* LiBF4 (space group I41/a): r2SCAN magnetic moment 0.0 μB/atom
* RbS<sub>2</sub>Y (space group #129): r2SCAN+rVV10 magnetic moment 0.0 μB/atom
* CuHfPt<sub>6</sub> (space group #225): PBE magnetic moment 0.0 μB/atom
* Hg<sub>2</sub>O<sub>6</sub>S<sub>2</sub> (space group #148): r2SCAN magnetic moment 0.0 μB/atom
* Na3Mg2Cd4P5 (space group R-3m): r2SCAN magnetic moment 0.0 μB/atom
* HoK<sub>3</sub>O<sub>8</sub>P<sub>2</sub> (space group #11): r2SCAN (remark: 4f moments left out) magnetic moment 0.0 μB/atom
* Th2Bi (space group I4/mmm): r2SCAN+rVV10 magnetic moment 0.0 μB/atom
* RbLiZrF6 (space group Immm): r2SCAN magnetic moment 0.0 μB/atom
* CaGeSr (space group #62): PBE magnetic moment 0.0 μB/atom
* PtSiTb (space group #62): PBE (remark: 4f moments left out) magnetic moment 0.0 μB/atom
* F<sub>6</sub>K<sub>2</sub>Os (space group #164): r2SCAN+rVV10 magnetic moment 0.0 μB/atom
* Zn3Ga2Te2O12 (space group C2): r2SCAN magnetic moment 0.0 μB/atom
* CuKS<sub>4</sub>W (space group #82): HSEsol magnetic moment 0.0 μB/atom
* Nb<sub>3</sub>Sn<sub>2</sub>Ti<sub>3</sub> (space group #155): PBE magnetic moment 0.1 μB/atom
* Br<sub>9</sub>Cs<sub>3</sub>Sc<sub>2</sub> (space group #160): r2SCAN+rVV10 magnetic moment 0.0 μB/atom
* Ni<sub>5</sub>Rb<sub>2</sub>Se<sub>5</sub> (space group #47): r2SCAN magnetic moment 0.0 μB/atom